Computed values

Compound  Space group  Case  Theory  Remark  Defect formation enthalpy ΔHf [eV]
marcasite-type RuSb2  Pnnm, No. 58  neutral Ru-on-Sb antisite defect, 24-atom cell, Sb-rich  GGA-PBE  doubtful: it includes the strain energy of another functional's geometry  3.43
trigonal YScInN3  P3m1, No. 156  neutral N self-interstitial, 24-atom cell, from the pure elements  BLYP  doubtful: it includes the strain energy of another functional's geometry  3.78
monoclinic BiSb3SeTe5  Cm, No. 8  neutral vacancy on the Sb sublattice (site 3 of 3), 30-atom cell, from the pure elements  PBEsol+D3(BJ)  doubtful: it includes the strain energy of another functional's geometry  2.36
Ti2CO  R-3m  neutral Ti vacancy, 28-atom cell, from the pure elements  GGA-PBE  doubtful: it includes the strain energy of another functional's geometry  2.96